DFT results

* triclinic InHS (#2), neutral hydrogen vacancy, 24-atom cell: DD-r2SCANH calculated widest gap near the Fermi level 2.872 eV, calculated gap between filled and empty levels 2.872 eV, net spin moment of the cell 1 μB